We ran r2SCAN+rVV10 on Ti$_4$NbCo$_3$ (space group No. 123) and found that its spin polarisation near the Fermi level is 27.68 % and its largest spin moment on one atom is 1.395 μB. We ran HSE06 hybrid DFT on RhPd (space group No. 187) (in the unit cell of PtPd) and found that its spin polarisation near the Fermi level is -71.01 % and its largest spin moment on one atom is 1.577 μB. We ran DFT (PBEsol) on Sc$_4$HfTiIn$_6$ (space group No. 139) and found that its spin polarisation near the Fermi level is 14.94 %, its shear modulus (Hill average) is 48.99 GPa, its Young's modulus (Hill average) is 123.3 GPa, its Poisson's ratio (Hill average) is 0.258, its longitudinal speed of sound in a polycrystal is 4.545 km/s and its transverse speed of sound in a polycrystal is 2.595 km/s. We ran DFT (PBEsol) on Tl$_2$VF$_6$ (space group No. 225) (uniaxial [111] strain of -0.8%) and found that its spin polarisation near the Fermi level is 100 %, its largest spin moment on one atom is 0.833 μB, its energy relative to the unstrained cell is 0.051 meV/atom and its uniaxial stress, positive in tension is -0.126 GPa. When CrIr5 (space group Cmmm) is calculated with DFT (PBEsol), the spin polarisation near the Fermi level is 19.41 %, the shear modulus (Hill average) is 237.6 GPa, the Young's modulus (Hill average) is 584.9 GPa, the Poisson's ratio (Hill average) is 0.231, the longitudinal speed of sound in a polycrystal is 5.746 km/s and the transverse speed of sound in a polycrystal is 3.398 km/s. When FeIr$_7$ (space group No. 225) (5 GPa) is calculated with BEEF-vdW (remark: not the ground state), the spin polarisation near the Fermi level is 14.72 % and the largest spin moment on one atom is 3.079 μB. We ran WC on CeAu2Al (space group Fm-3m) (on the lattice of CeAu2In) and found that its spin polarisation near the Fermi level is 48.88 % and its largest spin moment on one atom is 0.519 μB. We ran optB86b-vdW on VFeSb (space group No. 194) (remark: doubtful) and found that its spin polarisation near the Fermi level is 10.66 % and its largest spin moment on one atom is 0.263 μB. We ran HSE06 hybrid DFT on FePdPt2 (space group P4/mmm) (+0.75% uniaxial strain along [110]) (remark: doubtful) and found that its spin polarisation near the Fermi level is -34.79 %. When Zr2Co2Ag (space group Immm) is calculated with r2SCAN meta-GGA, the spin polarisation near the Fermi level is -1.39 % and the largest spin moment on one atom is 0.943 μB. We ran HISS on SrErIr$_4$ (space group No. 216) (remark: doubtful: the run may have ended in a false, metastable or unconverged electronic or spin state) and found that its spin polarisation near the Fermi level is -40.26 %. When Au2CrO2 (space group P-3m1) (-1% biaxial strain in the (0001) plane) is calculated with MS-PBEl, the spin polarisation near the Fermi level is 85.80 % and the largest spin moment on one atom is 2.657 μB. When Ti$_3$RuAg$_4$ (space group No. 123) (in the unit cell of Ti$_3$RuPd$_4$) is calculated with r2SCAN meta-GGA (remark: doubtful), the spin polarisation near the Fermi level is 5.12 %.